Simulation summary

Formula & Space group & Case & Functional & Density of states within about 0.4 eV of the Fermi level [states/eV per atom] \\
\hline
trigonal Ni$_6$BSi$_2$ & P31m & gallium replacing silicon, on 1 of 6 sublattice sites & PBEsol & 0.521 \\
tetragonal scandium palladium antimonide (ScPd$_6$Sb) & P4/mmm & germanium replacing antimony, on 1 of 4 sublattice sites & r2SCAN & 0.398 \\
tetragonal intermetallic Mg$_2$TiRh$_4$In & P4/mmm & - & BLYP & 0.292 \\
tetragonal intermetallic BaRhIrSn$_2$ & P4/nmm & neutral tin-on-rhodium antisite, supercell of 30 atoms & PBEsol & 0.640 \\